Calculated properties

Calculations on β-As2Te3 (R-3m) with LDA yield a lowest q = 0 optical phonon frequency ν_opt (minus sign if imaginary) of 53.50 cm⁻¹. Calculations on Fe4Pt5 (No. 139) with HISS yield a magnetic moment per atom of 1.77 μB per atom. Calculations on Ge5SSeTe3 (No. 8) with PBEsol yield a V/N of 24.0 Å³/atom. With PBEsol, we obtain for Zn3InAlSe3S3 (No. 1) a static dielectric constant κ of 9.9. With PBEsol, we obtain for beta-BeO (uniaxially strained by +4.5% along [100]) (remark: without LO-TO splitting) a highest-frequency Γ mode without LO–TO splitting of 958 cm⁻¹. Experiment gives unstrained BeO (bromellite, P63mc) a highest zone-centre phonon of 1097 cm⁻¹ (Raman). With r²SCAN, we obtain for Ba2Rh (No. 186) a V/N of 43.3 Å³/atom. Calculations on Sr4O3F2 (No. 12) with HLE17 yield a calculated min. direct gap of 4.730 eV. Calculations on Ti5In (No. 189) (under biaxial strain of +0.5% in the (0001) plane) with MGGAC yield a DOS within ~0.2 eV of EF of 0.723 states/eV per atom.